DFT results

When Ca3Zn3Cd [#44] is calculated with HSE06 hybrid DFT, the formation energy is -0.22 eV per atom. When TaReTe4 [#51] is calculated with HSE06 hybrid DFT, the theoretical band gap is 0.82 eV.